DFT results

Mo2RuTe4(001) (space group P-1), 14.1 Å thick film
functional: SCAN+rVV10
CBM depth below vacuum: 4.7 eV

HfMo2O8 (space group P-3m1), sheet, 1 layer
functional: DFT-HSE06
CBM depth below vacuum: 5.1 eV